With r2SCAN+rVV10, we obtain for Cr2P (P-62m) a calculated band gap of 0.00 eV. With r2SCAN+rVV10, we obtain for CaLa3Te4 (Cmmm) a volume of 33.2 Å³/atom. Calculations on ScTi3N4 (Cmmm) with DFT-r2SCAN yield a shear modulus of 194 GPa and a Young's modulus of 471 GPa. With DFT-HSE06, we obtain for RbK2BiSe3 (P213) a calculated least direct gap of 2.99 eV and a calculated band gap with spin-orbit coupling of 2.59 eV. With r2SCAN+rVV10, we obtain for RuAl15Bi8As8 (C2) a formation energy of -0.18 eV/atom. With DFT-r2SCAN, we obtain for a (01-11) slab of Cu2Al3 (P-3m1) a work function of 4.23 eV. With DFT-HSE06, we obtain for KCaP (P4/nmm) a calculated least direct gap of 2.63 eV. Calculations on LuU2O2Se3 (I4/mmm) with DFT-r2SCAN yield a density of 9.09 g/cm³, an energy above competing phases of -18 meV/atom, a cohesive energy of 6.18 eV/atom and a states at Fermi level of 0.44 per eV per atom. With DFT-r2SCAN, we obtain for a (100) slab of CrTe5 (P2/m) a surface energy of 0.07 J/m2. With DFT-r2SCAN, we obtain for Sc3IrO6 (R-3) a density of 6.00 g/cm³, an energy above competing phases of 73 meV/atom and a cohesive energy of 6.64 eV/atom. With DFT-r2SCAN, we obtain for Ti3V3C (Fd-3m) a bulk modulus of 158 GPa. With DFT-r2SCAN, we obtain for Co5Ni7 (Cmmm) a volume of 10.6 Å³/atom. Calculations on monoclinic Ag3VO4 with DFT-HSE06 yield a calculated least direct gap of 2.64 eV, a density of 5.91 g/cm³ and an energy above competing phases of -37 meV/atom. Calculations on the (10-12) surface of SrMg2N2 (P-3m1) with r2SCAN+rVV10 yield a surface energy of 1.20 J/m2. Calculations on InGa2P3 (Cc) with G₀W₀@r2SCAN yield a calculated band gap by G0W0 of 2.30 eV. Calculations on a (011) slab of Ho2AlSi2 (Immm) with DFT-r2SCAN yield a surface energy of 1.29 J/m2.